Computed values

crystal, space group, functional, softest optical mode frequency at q = 0 (negative if unstable) [1/cm]
BeMg4S4Te, No. 160, DFT (PBEsol), 24.96
L12 Mn3Ge, No. 221, CHGNet 0.3.0 (machine-learned potential), -88.33